Computed values

Within DFT-r2SCAN, an O atom (of a hydroxyl; neighbours Ga at 1.97 Å (which has 5 O), Ga at 1.97 Å (5 O); H at 0.974 Å; 0.97 Å from the defect) at interstitial H (charge +1; as a hydroxyl; nearest metals Ga at 2.4 Å, Ga at 2.5 Å, Ga at 2.9 Å, Ga at 2.9 Å and In at 3.4 Å) in amorphous In-Ga-Zn oxide (In:Ga:Zn = 2:3:1) (remark: such values missed their lab check; a learned potential made the glass) is found to have a C_Q (e²qQ/h) of ¹⁷O of -5.98 MHz and an asymmetry ηQ of the quadrupole coupling tensor of 0.77.
An O atom (bonded to 2 Ga and 1 Zn; 3.52 Å from the defect) at interstitial H (charge -1; as a hydroxyl; nearest metals Ga at 2.4 Å, Ga at 2.6 Å, Ga at 2.9 Å, Zn at 3.0 Å and Ga at 3.1 Å) in amorphous Ga-Zn mixed oxide with a molar Ga-to-Zn ratio of 2:1 was studied in DFT-r2SCAN (remark: such values missed their lab check; a learned potential made the glass; metals trap two of the electrons), where its C_Q (e²qQ/h) of ¹⁷O equals 4.70 MHz and its asymmetry ηQ of the quadrupole coupling tensor equals 0.24.
An O atom (bonded to 1 In, 2 Ga and 1 Zn; 3.30 Å from the defect) at interstitial H (charge +1; as a hydroxyl; nearest metals Zn at 2.4 Å, Ga at 2.6 Å, In at 2.7 Å, Ga at 2.9 Å and Ga at 3.3 Å) in In-Ga-Zn oxide (amorphous, 1:4:1 metal atomic ratio) was studied in LAK on r²SCAN geometries (remark: such values missed their lab check; a learned potential made the glass), where its C_Q (e²qQ/h) of ¹⁷O equals 1.63 MHz.
An O atom (bonded to 3 In; 3.48 Å from the defect) at an O vacancy holding one H (charge -1; as H on metal; the missing O was bonded to 2 In and 1 Ga; nearest metals Ga at 1.9 Å, In at 2.2 Å, In at 2.3 Å, In at 3.0 Å and In at 3.6 Å) in amorphous In-Ga oxide (In:Ga = 2:1) was studied in DFT-r2SCAN (remark: such values missed their lab check; a learned potential made the glass; it may ionize in a larger cell; metals trap two of the electrons, and in HSE06 such forms are almost never as stable as charge +1; includes a lasting rearrangement of the glass), where its C_Q (e²qQ/h) of ¹⁷O equals 3.96 MHz and its asymmetry ηQ of the quadrupole coupling tensor equals 0.72.
Within LAK on r²SCAN geometries, an O atom (bonded to 1 In and 2 Ga; 2.73 Å from the defect) at an O vacancy holding one H (charge -1; as H on metal; the missing O was bonded to 3 Ga; nearest metals Ga at 1.8 Å, Ga at 1.8 Å, Ga at 2.0 Å, Ga at 3.3 Å and Ga at 3.6 Å) in amorphous In-Ga mixed oxide with a molar In-to-Ga ratio of 1:5 (remark: such values missed their lab check; a learned potential made the glass; metals trap two of the electrons, and in HSE06 such forms are almost never as stable as charge +1) is found to have a C_Q (e²qQ/h) of ¹⁷O of 4.47 MHz.
An O atom (bonded to 1 In, 2 Ga and 1 Zn at 1.88 to 2.22 Å) in amorphous In-Ga-Zn oxide (In:Ga:Zn = 3:2:1) (defect-free, quenched sample 4) was studied in r²SCAN with semicore states (remark: such values missed their lab check; a learned potential made the glass), where its C_Q (e²qQ/h) of ¹⁷O equals 2.74 MHz.